Simulation summary

We ran MACE-MPA-0 (machine-learned potential) on Sn3SiGe4 (Amm2) (+1% biaxial strain in the (100) plane) and found that its volume per atom is 27.6 Å³ per atom.
When Hf2ZrCN2 (P3m1) is calculated with SCAN+rVV10, the average DOS within approximately ±0.2 eV of the Fermi level is 0.253 states/eV per atom.
We ran PBEsol on ordered Ba0.25Ca0.75Se (P63/mmc) and found that its conduction-band effective mass is 0.48 m_e.
When SrCd2Br5Cl (Cm) is calculated with PET-OMAD-S (machine-learned potential), the shear modulus (VRH average) is 6.42 GPa, the VRH-averaged elastic modulus E is 15.76 GPa, the Poisson's ratio (Hill) is 0.228, the longitudinal sound velocity vl (polycrystalline) is 2.049 km/s, the transverse wave speed cT in a polycrystalline solid is 1.216 km/s and the Debye temperature from elastic constants is 126.6 K.
When L12 Ni3Pd (Pm-3m) is calculated with LDA+SOC, the average DOS within approximately ±0.2 eV of the Fermi level is 1.797 states/eV per atom, the maximum spin magnetic moment on a single atom is 0.644 Bohr magnetons and the maximum absolute local orbital moment is 0.055 Bohr magnetons.
When Ba2NiAgAs2 (P-6m2) is calculated with PBEsol (remark: doubtful), the orientationally averaged unscreened plasma frequency is 3.019 eV and the Drude plasma frequency for light polarized along c is 0.313 eV.
We ran PBEsol on ordered Mg0.5Zn0.5Te (P3m1) and found that its volume per atom is 30.6 Å³ per atom.
When ordered LiMg0.5Cd0.5As (P-4m2) is calculated with PBEsol, the Debye temperature from elastic constants is 349.7 K.
When Ti4C2AsP (P-6m2) is calculated with HSE06, the average DOS within approximately ±0.2 eV of the Fermi level is 0.499 states/eV per atom.
When ordered KSn0.5Ge0.5Br3 (R3) is calculated with PBEsol, the theoretical bandgap is 0.97 eV.
We ran PET-MAD-S 1.6 (machine-learned potential) on InCdGaF6 (P312) (biaxial ε∥ = +1.2%, (0001) plane) and found that its E_strain is 1.273 meV per atom and its average in-plane stress (tensile positive) is 0.964 GPa.
When WMo3N4 (P3m1) is calculated with HISS+SOC (remark: doubtful: the cell isn't fully relaxed), the theoretical bandgap is 0.00 eV.